Within r2SCAN, the (10$\bar{1}$0) surface plane of hexagonal TiRhAs in P$\bar{6}$2m, no. 189 (slab thickness = 22.3 Å) is found to have a mean distance to the nearest neighbour of 2.501 Å, a distance between the film's outermost nuclei of 21.02 Å and a shortest distance between two atoms of 2.402 Å.
Within r2SCAN, the (100) surface of BaAuIn3 in I4mm (4.7 Å film) is found to have a mean distance to the nearest neighbour of 2.906 Å, a distance between the film's outermost nuclei of 3.212 Å and a shortest distance between two atoms of 2.775 Å.
Within PBEsol, the (110) surface plane of alpha-Fe (slab thickness = 11.8 Å) is found to have a mean distance to the nearest neighbour of 2.403 Å, a distance between the film's outermost nuclei of 9.829 Å and a shortest distance between two atoms of 2.400 Å.
Within r2SCAN, the (001) surface plane of monoclinic Ca$_{5}$Pt$_{2}$ in C2/c, no. 15 (slab thickness = 7.5 Å) is found to have a mean distance to the nearest neighbour of 2.834 Å, a distance between the film's outermost nuclei of 6.326 Å and a shortest distance between two atoms of 2.735 Å.
Within r2SCAN, the (10$\bar{1}$0) surface plane of B8 AlP (slab thickness = 12.4 Å) is found to have a mean distance to the nearest neighbour of 2.479 Å, a distance between the film's outermost nuclei of 11.53 Å and a shortest distance between two atoms of 2.442 Å.
Within r2SCAN, the (100) surface plane of tetragonal Cs$_{2}$CuMnCl$_{6}$ in I4/mmm, no. 139 (slab thickness = 10.8 Å) is found to have a mean distance to the nearest neighbour of 2.527 Å, a distance between the film's outermost nuclei of 10.60 Å and a shortest distance between two atoms of 2.206 Å.
A (100) film of BaRuZnP (thickness ≈ 8 Å, indices referred to the ordered cell, Ni substituted for the outermost Ru) was studied in PBEsol, where its mean distance to the nearest neighbour equals 2.532 Å, its height between the outermost atoms equals 6.207 Å and its distance from a replaced site to the nearest atom of the rest of the film equals 2.202 Å.
The (11$\bar{2}$0) surface plane of hexagonal ZrCuSn in P$\bar{6}$m2, no. 187 (slab thickness = 8.8 Å) was studied in r2SCAN, where its mean distance to the nearest neighbour equals 2.684 Å, its distance between the film's outermost nuclei equals 7.111 Å and its shortest distance between two atoms equals 2.537 Å.
The (110) surface plane of beta-Co (slab thickness = 11.0 Å) was studied in PBEsol, where its mean distance to the nearest neighbour equals 2.380 Å, its distance between the film's outermost nuclei equals 9.567 Å and its shortest distance between two atoms equals 2.334 Å.
Within r2SCAN, the (101) surface plane of tetragonal Mg$_{2}$Rh$_{3}$In in P4/mmm, no. 123 (slab thickness = 11.9 Å) is found to have a mean distance to the nearest neighbour of 2.646 Å, a distance between the film's outermost nuclei of 10.62 Å and a shortest distance between two atoms of 2.590 Å.
The (10$\bar{1}$0) surface plane of hexagonal Y$_{3}$PtGa$_{3}$Sn$_{2}$ in P$\bar{6}$2m, no. 189 (slab thickness = 18.8 Å) was studied in r2SCAN, where its mean distance to the nearest neighbour equals 2.786 Å, its distance between the film's outermost nuclei equals 17.13 Å and its shortest distance between two atoms equals 2.587 Å.
The (110) surface plane of monoclinic KLiZnTe$_{2}$ in C2/m, no. 12 (slab thickness = 8.3 Å) was studied in PBEsol, where its mean distance to the nearest neighbour equals 2.729 Å, its distance between the film's outermost nuclei equals 8.310 Å and its shortest distance between two atoms equals 2.400 Å.
Within r2SCAN, the (010) surface plane of monoclinic ordered CdS$_{0.25}$Se$_{0.75}$ in C2/m, no. 12 (slab thickness = 3.9 Å) is found to have a mean distance to the nearest neighbour of 2.558 Å, a distance between the film's outermost nuclei of 2.761 Å and a shortest distance between two atoms of 2.497 Å.
Within r2SCAN, the (10$\bar{1}$0) surface plane of hexagonal Sc$_{2}$RhGa$_{3}$ in P6$_{3}$/mmc, no. 194 (slab thickness = 13.6 Å) is found to have a mean distance to the nearest neighbour of 2.695 Å, a distance between the film's outermost nuclei of 12.46 Å and a shortest distance between two atoms of 2.544 Å.
The (100) surface plane of orthorhombic AuSnBi$_{2}$ in Pmmn, no. 59 (slab thickness = 3.9 Å) was studied in r2SCAN, where its mean distance to the nearest neighbour equals 2.831 Å, its distance between the film's outermost nuclei equals 2.348 Å and its shortest distance between two atoms equals 2.753 Å.
The (11$\bar{2}$0) surface plane of rhombohedral BaNiGe$_{2}$ in R$\bar{3}$m, no. 166 (slab thickness = 6.1 Å) was studied in r2SCAN, where its mean distance to the nearest neighbour equals 2.625 Å, its distance between the film's outermost nuclei equals 4.843 Å and its shortest distance between two atoms equals 2.355 Å.